Calculated properties

Q: What does r2SCAN+rVV10 give for the etch step (*O)2Si(OH)2 + H2O(g) + H2O(g) → (*O)Si(OH)3 + *OH + H2O(g) (H2O breaking the Si-O back bond, with a second H2O as the proton's relay; once the site has reacted with 1 H2O) on amorphous SiO$_{2}$ with a surface OH concentration of 4.1 × 10¹⁴ cm⁻² (at the Si atom initially coordinated to four O atoms at 1.62, 1.63, 1.63 and 1.64 Å, breaking the 1.63 Å bond, 1.45 nm² supercell) (remark: one patch of a glass that a learned potential made; one site of one small amorphous model; the surface is metastable, as it has a lower form; charges from the smooth valence density)?
A: The partial charge (Bader) on the reacting silicon at the transition state is 3.24 e.